Computed values

RPBE//r²SCAN+rVV10 run on clean CuO(111), reaction Cu(Me2amd)2* + 2 H* (on O) → Cu vacancy holding 2 H + Cu(Me2amd)2(g) (Me2amd = N,N'-dimethylacetamidinate) at a top Cu atom (originally bonded to 3 O), 1.39 nm² supercell (remark: not checked against measurements; a state may be metastable; another spin state is close in energy; crowded by its periodic images; its electronic state is in doubt; r2SCAN+rVV10 distorts this crystal's cell) finished: ΔE_des of the etch product = -0.08 eV
RPBE//r²SCAN+rVV10 run on fluorine-terminated m-HfO2(-111) with a F surface density of 18.3 nm⁻², reaction Hf(SCH3)4* → Hf vacancy + Hf(SCH3)4(g) at a top Hf atom (originally bonded to 6 F; already out on the surface, 6.3 Å from its lattice site), 1.31 nm² cell of a rebuilt version of the surface (remark: not checked against measurements; includes a rearrangement of the surface; the surface has many rebuilt forms, and lower ones may exist; the surface is metastable, as it has a lower form) finished: ΔE_des of the etch product = 0.29 eV